Calculated properties

compound, space group, case, functional, remark, result
Cd4TeSeS2, "I-42m, no. 121", -, r²SCAN+rVV10, -, pressure coefficient dω/dp of the highest optical phonon 8.2 cm-1/GPa; −∂ln ν/∂ln V for the topmost phonon mode 1.65; minimum phonon Gruneisen parameter with a low-frequency cutoff of 50 cm-1 -1.3; bulk modulus of elasticity 55 GPa
K2HAsO4·6H2O, Cc, -, r2SCAN, -, C46 1.4 GPa
GaTi4N2, "Cmcm, no. 63", -, r2SCAN, -, EPC constant λ 0.31; percentage of the electron-phonon coupling constant λ from the three lowest branches 16 %; superconducting Tc 0.00 K; Tc (anisotropic) 0.00 K; renormalized Sommerfeld coefficient γ0(1 + λep) 9.8 mJ/(K² mol of formula units); DOS at EF summed over both spin channels 0.45 per eV per atom
InGaVF6, P312, -, r²SCAN+U and HSE06, -, maximum polar-mode LO frequency ωLO 520 cm^-1
CuCaSb, "P6_3/mmc, no. 194", -, r2SCAN, -, linear strain along a (%) per 1% increase in volume 0.19; percent c-axis strain at 1% volumetric strain 0.62
Ba2P2Se6, P21/c, -, HSE06, -, optical permittivity ε_opt 5.47; n 2.34; Δn 0.104; reflectance R (hν < Eg) 0.161; high-frequency polarizability α∞ 40.9 Å³ per formula unit
HfTiSe4, P2/m, electrons, r²SCAN + SOC, "The undoped crystal's own electrons and holes change the coefficient by 10 μV/K or more up to 10²⁰ per cm³ at 300 K, up to 10²⁰ at 600 K and up to 10²¹ at 900 K, and the second set's often at heavier doping and lower temperature too. Those values, of which some even have their sign reversed, hang on the overlap, and on giving electrons and holes the same relaxation time. r2SCAN can close a real gap. HSE06 gives these bands a gap of 0.27 eV", peak thermoelectric power factor per relaxation time at 300 K 22 ×10¹⁰ W/(m K² s); peak thermoelectric power factor per relaxation time at 600 K 53 ×10¹⁰ W/(m K² s); peak thermoelectric power factor per relaxation time at 900 K 60 ×10¹⁰ W/(m K² s)
CoCs2SiO4, "Cmc2_1, no. 36", -, r²SCAN+U, -, rms vibrational amplitude of cesium along a single axis at T = 0 K 0.046 Å; rms vibrational amplitude of cobalt along a single axis at T = 0 K 0.046 Å; rms vibrational amplitude of silicon along a single axis at T = 0 K 0.046 Å; rms vibrational amplitude of oxygen along a single axis at T = 0 K 0.065 Å
HgTl2SiSe4, "I-42m, no. 121", -, r²SCAN + SOC, "The undoped crystal's own electrons and holes change the coefficient by 10 μV/K or more up to 10¹⁸ per cm³ at 900 K, and the second set's often at heavier doping and lower temperature too. Those values hang on the gap, and on giving electrons and holes the same relaxation time. r2SCAN usually makes a gap too narrow. HSE06 gives these bands a gap of 1.10 eV", intrinsic Seebeck coefficient at 600 K with DOS scattering -482 μV/K; intrinsic Seebeck coefficient at 900 K with DOS scattering -372 μV/K
GeAsTe3, "P-31m, no. 162", electrons as charge carriers, HSE06 + SOC, -, maximum S²σ/τ at 300 K for abs(S) ≥ 100 μV/K 3.6 ×10¹⁰ W/(m K² s); maximum S²σ/τ at 600 K for abs(S) ≥ 100 μV/K 24 ×10¹⁰ W/(m K² s)
Cr2MgGe4O12, "C2, no. 5", -, r²SCAN+U and HSE06, -, C44 56.4 GPa; C55 79.8 GPa; C66 88.9 GPa; C15 21.3 GPa; C25 -15.5 GPa; C35 0.3 GPa
Sn3GeTe4, R3m, holes, HSE06 + SOC, -, maximum S²σ/τ at 300 K for abs(S) ≥ 100 μV/K 2.4 ×10¹⁰ W/(m K² s)